Computed values

Calculations on Sc2InAlN4 (Cmmm) with rMS-RPBEl yield a harmonic mean of the directional hole effective masses of 0.319 m0.